Calculations on H2AlCl5 in P1 with rev-vdW-DF2 yield a unit cell dimension a of 5.120 Å, a unit-cell parameter b of 6.365 Å, a lattice parameter c of 6.511 Å, a crystallographic density D_x of 1.888 g/cm³, an average nearest-neighbor distance ⟨d_NN⟩ of 1.695 Å and an average distance from Al to its 4 nearest neighbors of 2.176 Å.